DFT results

| Formula | Space group | Method | Extinction coefficient k of the film at 248 nm | Thin-film refractive index (n) at λ = 248 nm |
|---|---|---|---|---|
| BaRhPb | C2/m | r2SCAN+rVV10, with independent particles | 1.89 | 1.59 |
| Ga2SnBi2 | I4/mmm | r2SCAN+rVV10, with independent particles | 2.77 | 0.48 |
| LiSn4Se8 | F-43m | r2SCAN, with independent particles | 2.02 | 3.14 |
| Mn2Al | I4/mmm | r2SCAN, with independent particles | 2.20 | 1.73 |
| Ta4FeGe | P4/nbm | r2SCAN, with independent particles | 2.26 | 2.55 |
| 1T-HfTe2 | P-3m1 | r2SCAN+D4, with independent particles | 1.78 | 2.54 |
| Co | Fm-3m | r2SCAN, with independent particles | 2.24 | 0.89 |
| V6MnGe | Pm-3 | r2SCAN, with independent particles | 3.03 | 1.77 |